{"formula": "alpha-AlF3 (01-12), 6-fold coordinated site", "case": "reaction Al(OiPr)* + F* + iPrOH(g) → Al(OiPr)2* + HF(g) at a top Al atom (originally bonded to 6 F), 1.92 nm² supercell", "xc": "RPBE//r2SCAN+rVV10", "remark": "not checked against measurements; a state may be metastable", "reaction energy of the ligand's uptake [eV]": 1.13}
{"formula": "m-HfO2(-111) fluorinated to 18.3 F per nm²", "case": "reaction Hf(CH3COO)2* + F* + CH3COOH(g) → Hf(CH3COO)3* + HF(g) at a top Hf atom (originally bonded to 6 F; already out on the surface, 6.3 Å from its lattice site), 1.31 nm² supercell with the surface rebuilt", "xc": "ωB97M-V//r2SCAN+rVV10", "remark": "not checked against measurements; includes a rearrangement of the surface; the last uptake includes an O atom's return to its site; the surface has many rebuilt forms, and lower ones may exist; the surface is metastable, as it has a lower form", "reaction energy of the ligand's uptake [eV]": -0.38}